DFT results

- HCOOH* dissociation to HCO* + OH* on Ru(0001) with 1.3 chd/nm² preadsorbed, 1.59 nm² cell, chd: 1,3-cyclohexadiene: harmonic transition-state theory on rev-vdW-DF2 (remark: this method missed its lab check on clean surfaces' barriers; the search may have missed a lower arrangement of the layer) log10(k1/s⁻¹), forward step, T = 200 °C 10.7, log10(k1/s⁻¹), forward step, T = 300 °C 11.0, log10(k1/s⁻¹), forward step, T = 400 °C 11.2